Calculated properties

Compound, Space group, Case, Functional, Remark, Calculated E_gap [eV], expt.
AuAlTe2, I-42d, on the lattice of AuGaTe2, optB88-vdW, doubtful: the gap is so narrow that the bands may be crossed or inverted, 0.03, -
aluminum vanadium oxide (AlVO4), Cmcm, at the lattice parameters of ScVO4, HISS+SOC, -, 4.96, -
AgPbSeF, P4/nmm, -, HISS, -, 2.24, -
magnesium zinc oxide (Mg6ZnO7), I4/mmm, (110) plane strained biaxially by +2.4%, r²SCAN, -, 3.33, -
Ca2Na2AsP, P-4m2, -, GGA-PBEsol, -, 1.64, -
15R-SiC, -, -, LDA, -, 1.91, "band gap 3.0 eV (15R, indirect)"
cesium palladium selenide (Cs2Pd3Se4), Fmmm, -, v2-sregTM, -, 1.14, -
yttrium silver titanium sulfide (YAgTiS4), Imma, at the lattice parameters of YAgHfS4, HSE, -, 1.02, -